First-principles data

DFT (r2SCAN) gives the (10-10) surface of Pd2Cu7 (P-31m) (7.8 Å film) a workfunction of 4.34 eV. MACE-MPA-0 (machine-learned potential) gives v$_\text{Ta}^{0}$ in MgTaIr$_2$ (P4/mmm, no. 123) (vs. pure elements, 32 atoms/cell) a formation energy E$_f$ of 2.56 eV. DFT (LDA) gives the (1 1 0) facet of pyrite-type PbO$_2$ (film 7.6 angstroms in thickness) a calculated VBM–CBM gap of 0.17 eV. Experiment gives bulk PbO2 (β, P42/mnm) an optical gap of 1.7 eV. TPSS gives the (11-20) surface of Zr2N2S (P-3m1) (5.4 Å film) an electron affinity of 3.04 eV. GAM predicts that TaMnIrRh (I$\bar{4}$m2, no. 119) has an average DOS within approximately ±0.4 eV of the Fermi level of 0.777 states/eV per atom and a highest spin magnetic moment among all atomic sites of 3.479 Bohr magnetons. rev-vdW-DF2 predicts that a neutral Rh vacancy (site 3 of 3) in La2Rh4InSn3 (P-4m2) (30-atom cell, from the pure elements) (remark: doubtful: it includes the strain energy of another functional's geometry) has a formation energy E$_f$ of 0.55 eV. DFT (r2SCAN) predicts that Pd5Cd (C2/m) has a unit cell dimension a of 4.860 Å, a b-axis length of 8.388 Å, a cell length c of 4.862 Å, a volumetric mass density of 11.48 g/cm3, an average nearest-neighbor distance ⟨d$_{NN}$⟩ of 2.781 Å and an average distance d$_{avg}$ from Cd to the 12 nearest atoms of 2.804 Å. HSE12s predicts that the (0 0 1) facet of YAl$_3$O$_6$ (C2/c, no. 15) (film 10.2 angstroms in thickness) has an ionization energy of 7.51 eV. DFT (LDA) gives the (110) surface of LiTlSe2 (I-42d) (4.2 Å film) a calculated lowest direct bandgap of 1.562 eV. DFT (r2SCAN) gives CaYRhPd (F-43m) a unit cell dimension a of 6.892 Å. DFT-PBEsol gives v$_\text{Fe}^{0}$ in elpasolite-type K$_2$LiFeF$_6$ (40 atoms per supercell) a net magnetic moment of the simulation cell (spin only) of 12 Bohr magnetons and a highest spin magnetic moment among all atomic sites of 3.134 Bohr magnetons. hybrid DFT (HSE06) gives EuAuAs (P63/mmc) an average DOS within approximately ±0.2 eV of the Fermi level of 0.035 states/eV per atom, a spin polarization around the Fermi energy of 54.21 % and a highest spin magnetic moment among all atomic sites of 6.964 Bohr magnetons. HISS gives the (0 1 0) facet of AuSnSbTe$_3$ (P2$_1$/m, no. 11) (film 4.3 angstroms in thickness) (remark: doubtful: it includes the strain energy of another functional's geometry) a surface energy γ of 0.10 J m-2. DFT-PBEsol gives Bi$_\text{S}$ in GeS$_2$ (I$\bar{4}$2d, no. 122) (1 out of 20) a substitution energy E$_{sub}$ of 1.42 eV. DFT-PBEsol predicts that MgTl$_2$SiTe$_2$Se$_2$ (C2, no. 5) has an electron band mass of 0.26 m0. r²SCAN+D3(BJ) gives Se substituting for Te (next to 3 Bi and 3 Sb) in BiSb3Te3 (C2/m) (1 in 18) a unit cell dimension a of 7.496 Å, a b-axis length of 4.327 Å, a cell length c of 28.29 Å, an avg. dopant–NN distance (6 neighbors) of 3.117 Å and a volume change per atom of -0.608 %.